Pb2ZrTiO6 (Pm) | B3LYP | calculated largest energy gap near the Fermi level 3.942 eV | calculated energy of the lowest unoccupied state relative to the highest occupied state 3.942 eV